DFT results

According to rev-vdW-DF2//r2SCAN+rVV10, the reaction O-[C4H11Si]* + MoO2Cl2 → O-MoOCl2(O[C4H11Si])* at a full inhibitor layer of butylsilane (bound by SiH3(nBu) + H* → SiC4H11* + H2; 2.7 per nm²), less one molecule per cell, on amorphous Al2O3 with 7.2 OH per nm² (1.11 nm² cell) (remark: not checked against measurements; one patch of a glass that a learned potential made; the slab has a lower form) has a reaction energy (from the separated reactants to the adsorbed products) of -0.95 eV.
At the transition-state theory on rev-vdW-DF2//r2SCAN+rVV10 level, the reaction Ru(EtCp)* + H2 → RuH* + EtCpH on a-Ta2O5 at 4.7 OH nm⁻² with surface-bound O-Ru(EtCp)* from the Ru(EtCp)(dmpd) + O-H* ligand-exchange step with Hdmpd elimination (1.27 nm² surface unit cell, gas-phase pressure of 10 Pa) (remark: not checked against measurements; a bond of the adsorbed molecule is much longer than in the gas; from a constrained structure, not a true saddle; one patch of a glass that a learned potential made; the precursor's own reaction is doubtful; the slab has a lower form; with estimated vibrations) shows a log10 of the rate constant of the reaction from the adsorbed state in s⁻¹ (250 °C) of 5.4.
According to transition-state theory on optB88-vdW//r2SCAN+rVV10, the reaction [C8H17S]* + Ru(tmm)(CO)3 → [C8H17S]Ru(tmm)(CO)2* + CO (Ru(tmm)(CO)3 = tricarbonyl(trimethylenemethane)ruthenium) at a full inhibitor layer of 1-octanethiol (bound by OctSH → C8H17S* + ½ H2; 5.6 per nm²) on pristine TiN(100) (1.78 nm² surface unit cell, gas-phase pressure of 10 Pa) (remark: not checked against measurements; a structure isn't fully relaxed; from a constrained structure, not a true saddle; with estimated vibrations) has a log10 of the rate constant of the reaction from the adsorbed state in s⁻¹ (250 °C) of -103.0.
According to transition-state theory on rev-vdW-DF2//r2SCAN+rVV10, HfCl4 adsorbed on a full inhibitor layer of aniline (bound by aniline → C6H6N* + ½ H2; 4.0 per nm²), less one molecule per cell, on Ru(0001) with O adatoms occupying 25% of the hcp hollow sites in a (2×2) array (lateral cell area: 1.76 nm²) (remark: not checked against measurements; with estimated vibrations) has a Arrhenius activation energy of molecular desorption (250 °C) of 1.71 eV, a log10 of the rate constant of molecular desorption in s⁻¹ (150 °C) of -3.1, a log10 of the rate constant of molecular desorption in s⁻¹ (250 °C) of 0.8 and a log10 of the rate constant of molecular desorption in s⁻¹ (350 °C) of 3.5.
At the transition-state theory on ωB97M-V//r2SCAN+rVV10 level, the reaction HfCl4 → HfCl3* + Cl* at a full inhibitor layer of 1,2-ethanedithiol (bound by ethanedithiol + OH* → C2H5S2* + H2O; 3.3 per nm²) on amorphous HfO2 film surface with an areal OH density of 6.7/nm² (1.19 nm² surface unit cell, gas-phase pressure of 10 Pa) (remark: not checked against measurements; one patch of a glass that a learned potential made; with estimated vibrations) shows a log10 of the rate constant of the reaction from the adsorbed state in s⁻¹ (250 °C) of 3.3.
According to rev-vdW-DF2//r2SCAN+rVV10, the reaction [C2H5O]* + MoO2Cl2 → Cl* + [C2H5O]MoO2Cl at a full inhibitor layer of ethanol (bound by EtOH + OH* → C2H5O* + H2O; 3.4 per nm²) on amorphous MoO3 with an OH density of 4.1 nm⁻², as a model of native Mo oxide (lateral cell area: 1.46 nm²) (remark: not checked against measurements; a structure isn't fully relaxed; from a constrained structure, not a true saddle; one patch of a glass that a learned potential made) has a transition-state energy (relative to the separated reactants) of -0.23 eV and an activation barrier (from the adsorbed state) of 0.41 eV.
At the transition-state theory on rev-vdW-DF2//r2SCAN+rVV10 level, the reaction Ru(dmpd)* + H2 → RuH(dmpd)* + H* (with that H on an atom that held the fragment) on hydroxylated monoclinic ZrO2(-111), with 4.5 bridging OH per nm², carrying the product of O-H* + Ru(dmpd)2 → O-Ru(dmpd)* + Hdmpd (1.33 nm² surface unit cell, gas-phase pressure of 10 Pa) (remark: not checked against measurements; includes a rearrangement of the surface; the precursor's own reaction is doubtful; the product can fall back, so it assumes a further step that takes 1 s) shows a log10 of the net rate per site in s⁻¹, ignoring competing reactions (150 °C) of -9.2, a log10 of the net rate per site in s⁻¹, ignoring competing reactions (250 °C) of -9.4, a log10 of the net rate per site in s⁻¹, ignoring competing reactions (350 °C) of -9.6 and a log10 of the net rate per site in s⁻¹, ignoring competing reactions (450 °C) of -9.7.
At the transition-state theory on rev-vdW-DF2//r2SCAN+rVV10 level, the reaction O-[C3H9Si]* + HfCl4 → O-HfCl3* + [C3H9Si]Cl at a full inhibitor layer of (dimethylamino)trimethylsilane (bound by SiMe3(NMe2) + H* → SiC3H9* + C2H7N; 3.4 per nm²) on dimerized Si(100)-(2×1) slab bearing one OH per dimer along one side of the row and one H per dimer along the other (1.18 nm² surface unit cell, gas-phase pressure of 10 Pa) (remark: not checked against measurements; from a constrained structure, not a true saddle; the final products' energy is unknown; with estimated vibrations) shows a log10 of the net rate per site in s⁻¹, ignoring competing reactions (150 °C) of -39.2, a log10 of the net rate per site in s⁻¹, ignoring competing reactions (250 °C) of -31.9 and a log10 of the net rate per site in s⁻¹, ignoring competing reactions (350 °C) of -27.0.
According to optB88-vdW//r2SCAN+rVV10, tricarbonyl(trimethylenemethane)ruthenium adsorbed on a full inhibitor layer of (dimethylamino)trimethylsilane (bound by SiMe3(NMe2) → SiC5H14N* + ½ H2; 2.0 per nm²) on pristine Cu(100) (lateral cell area: 1.01 nm²) (remark: not checked against measurements) has a molecular adsorption energy (negative if bound) of -0.74 eV.
At the transition-state theory on optB88-vdW//r2SCAN+rVV10 level, the reaction Ru(chd)(CO)2* + H2 → RuH(CO)2(chd·H)* on AlN(0001), with NH2 on three in four of the top Al atoms and NH3 on the rest, carrying the product of Ru(chd)(CO)3 → Ru(chd)(CO)2* + CO (1.00 nm² surface unit cell, gas-phase pressure of 10 Pa) (remark: not checked against measurements; the polar slab has an unscreened field; the product can fall back, so it assumes a further step that takes 1 s; the surface rearranged as it relaxed) shows a log10 of the net rate per site in s⁻¹, ignoring competing reactions (150 °C) of -4.4, a log10 of the net rate per site in s⁻¹, ignoring competing reactions (250 °C) of -5.6, a log10 of the net rate per site in s⁻¹, ignoring competing reactions (350 °C) of -6.5 and a log10 of the net rate per site in s⁻¹, ignoring competing reactions (450 °C) of -7.1.
At the r2SCAN+rVV10 level, the reaction O-H* + TiI4 → O-TiI3* + HI at a full inhibitor layer of (dimethylamino)trimethylsilane (bound by SiMe3(NMe2) + H* → SiC3H9* + C2H7N; 2.8 per nm²), less one molecule per cell, on amorphous SiO2 with 4.1 OH per nm² (1.45 nm² cell) (remark: one patch of a glass that a learned potential made; the slab has a lower form) shows a Bader charge of the reacting O atom at the transition state of -1.42 e, a Bader charge of the reacting H atom at the transition state of 0.39 e, a Bader charge of the reacting Ti atom at the transition state of 1.83 e and a Bader charge of the reacting I atom at the transition state of -0.45 e.
According to rev-vdW-DF2//r2SCAN+rVV10, HfCl4 adsorbed on a full inhibitor layer of aniline (bound by aniline → C6H6N* + ½ H2; 3.9 per nm²), less one molecule per cell, on pristine cubic TaN(100), distorted (lateral cell area: 1.54 nm²) (remark: not checked against measurements; its electronic state is in doubt; the ideal slab's distortion is peculiar to this cell) has a molecular adsorption energy (negative if bound) of -2.57 eV.
At the ωB97M-V//r2SCAN+rVV10 level, the reaction N-H* + Ru(acac)2(CO)2 → N-Ru(acac)(CO)2* + Hacac (Ru(acac)2(CO)2 = bis(acetylacetonato)dicarbonylruthenium) on amorphous Si3N4 film surface with NH2 and NH site densities of 4.3 and 4.3 nm⁻², respectively (lateral cell area: 2.33 nm²) (remark: not checked against measurements; its edge-sharing tetrahedra may be unusually reactive; one patch of a glass that a learned potential made; the slab has a lower form) shows a reaction energy (from the separated reactants to the adsorbed products) of -0.06 eV, a reaction energy (from the separated reactants to the separated products) of 1.21 eV and a desorption energy of the gaseous product of 1.27 eV.
According to r2SCAN+rVV10, the reaction SiMe3(NMe2) → SiMe3* + NMe2* (SiMe3(NMe2) = (dimethylamino)trimethylsilane) on hydroxylated wurtzite ZnO(0001) (5.6 bridging OH/nm²) (lateral cell area: 1.08 nm²) (remark: an unconfirmed saddle; the polar slab has an unscreened field; the saddle may be that of another motion) has a Bader charge of the reacting O atom at the transition state of -1.25 e and a Bader charge of the reacting Si atom at the transition state of 2.97 e.
At the rev-vdW-DF2//r2SCAN+rVV10 level, the reaction O-[C3H9Si]* + HfCl4 → O-HfCl3* + [C3H9Si]Cl at a full inhibitor layer of (dimethylamino)trimethylsilane (bound by SiMe3(NMe2) + H* → SiC3H9* + C2H7N; 2.8 per nm²), less one molecule per cell, on OH-terminated wz-CoO(0001), 5.7 bridge-bonded OH per nm², a model for cobalt's native oxide (lateral cell area: 1.40 nm²) (remark: not checked against measurements; a higher saddle may lie on the way; from a constrained structure, not a true saddle; this method nearly closes the oxide's gap) shows a transition-state energy (relative to the separated reactants) of -0.85 eV and an activation barrier (from the adsorbed state) of 2.12 eV.
According to transition-state theory on rev-vdW-DF2//r2SCAN+rVV10, HfCl4 adsorbed on a full inhibitor layer of aniline (bound by aniline → C6H6N* + ½ H2; 3.4 per nm²), less one molecule per cell, on bare WC(0001) with W termination (0.88 nm² surface unit cell, gas-phase pressure of 10 Pa) (remark: not checked against measurements; the layer has a lower form; with estimated vibrations) has a log10 of the equilibrium fractional coverage by the intact molecule, ignoring reactions (250 °C) of 0.0.
According to r2SCAN+rVV10, the reaction [C6H12BO2]* + Hf(NMe2)4 → NMe2* + [C6H12BO2]Hf(NMe2)3* (Hf(NMe2)4 = tetrakis(dimethylamido)hafnium) at a full inhibitor layer of pinacolborane (bound by HBpin → BC6H12O2* + ½ H2; 2.7 per nm²) on pristine W(110) (lateral cell area: 1.48 nm²) (remark: not checked against measurements; from a constrained structure, not a true saddle) has a transition-state energy (relative to the separated reactants) of 3.94 eV and an activation barrier (from the adsorbed state) of 4.71 eV.
At the optB88-vdW//r2SCAN+rVV10 level, the reaction HfCl4 → HfCl3* + Cl* at a full inhibitor layer of pyridine (bound by pyridine → pyridine*; 1.9 per nm²) on disordered RuO2/Ru(0001) with 3.8 OH nm⁻², a stand-in for ruthenium's native oxide (lateral cell area: 1.57 nm²) (remark: not checked against measurements; its electronic state is in doubt; one patch of a glass that a learned potential made; the reference layer relaxed to a lower form) shows a reaction energy (from the separated reactants to the adsorbed products) of -2.89 eV.
At the optB88-vdW//r2SCAN+rVV10 level, the reaction C4H10O3P* + H2O → BuPO3H2 + OH* at a full inhibitor layer of butylphosphonic acid (bound by BuPO3H2 → PC4H10O3* + ½ H2; 4.8 per nm²) on pristine Pt(111) (lateral cell area: 1.67 nm²) (remark: r2SCAN+rVV10 missed its lab check on layers' densities and losses; a higher saddle may lie on the way) shows an activation barrier (from the adsorbed state) of 1.65 eV and a transition-state energy (relative to the separated reactants) of 1.28 eV.
At the optB88-vdW//r2SCAN+rVV10 level, the reaction Si(OH)(OtBu)3 → Si(OtBu)3* + OH* (Si(OH)(OtBu)3 = tris(tert-butoxy)(hydroxy)silane) at a full inhibitor layer of (dimethylamino)trimethylsilane (bound by SiMe3(NMe2) → SiC5H14N* + ½ H2; 2.0 per nm²), less one molecule per cell, on bare Mo(110) (1.54 nm² cell) (remark: not checked against measurements; from a constrained structure, not a true saddle) shows a transition-state energy (relative to the separated reactants) of -0.33 eV, an activation barrier (from the adsorbed state) of 1.11 eV and a shift of the transition-state energy by the inhibitor (inhibited less uninhibited surface, each at its best site) of 1.39 eV.
At the rev-vdW-DF2//r2SCAN+rVV10 level, MoF6 adsorbed on H-covered Co(0001) (1 ML, fcc sites) (lateral cell area: 0.84 nm²) (remark: not checked against measurements; crowded by its periodic images; the adsorbed molecule is an ion) shows a molecular adsorption energy (negative if bound) of -0.49 eV.
According to transition-state theory on rev-vdW-DF2//r2SCAN+rVV10, the reaction Ge-H* + MoCl5 → Ge-MoCl4* + HCl at a full inhibitor layer of (dimethylamino)trimethylsilane (bound by SiMe3(NMe2) + H* → SiC3H9* + C2H7N; 3.3 per nm²) on OH/H-terminated Si0.5Ge0.5(100) (Si-OH and Ge-H on every dimer, alternating from side to side along the row) (1.22 nm² surface unit cell, gas-phase pressure of 10 Pa) (remark: not checked against measurements; an electron may have moved between the precursor and the surface; from a constrained structure, not a true saddle; one random arrangement of the alloy; with estimated vibrations) has a log10 of the rate constant of the reaction from the adsorbed state in s⁻¹ (400 °C) of -17.6.
According to transition-state theory on rev-vdW-DF2//r2SCAN+rVV10 (no better than guessing on published processes), the initial uptake of pentakis(dimethylamido)tantalum with no inhibitor on bare cubic TaN(100), distorted versus amorphous SiO2 with 4.1 OH per nm² (10 Pa precursor partial pressure) (remark: this method missed its lab check on sticking probabilities; first steps on ideal surfaces, not a film's selectivity; one patch of a glass that a learned potential made; the slab has a lower form; this approach missed its lab check on selectivity; uptake on TaN(100) may be too high) has a log10 of the uptake rate on TaN(100) over that on SiO2 (150 °C) of 0.0, a log10 of the uptake rate on TaN(100) over that on SiO2 (250 °C) of 0.0 and a log10 of the uptake rate on TaN(100) over that on SiO2 (350 °C) of 0.0.
According to r2SCAN+rVV10, the reaction Ru(EtCp)* + H2 → RuH(EtCp)* + H* (with that H on an atom that held the fragment) on amorphous WO3 with 4.1 OH per nm² (a model of tungsten's native oxide), carrying the product of O-H* + Ru(EtCp)(dmpd) → O-Ru(EtCp)* + Hdmpd (lateral cell area: 1.46 nm²) (remark: one patch of a glass that a learned potential made; the precursor's own reaction is doubtful; the reference surface relaxed to a lower form) has a H-O distance at the transition state (a bond that the reaction forms) of 1.09 Å, a Ru-H distance at the transition state (a bond that the reaction forms) of 1.69 Å, a H-H distance at the transition state (a bond that the reaction breaks) of 1.29 Å and a lower bound on the transition state's imaginary frequency of 611 cm-1.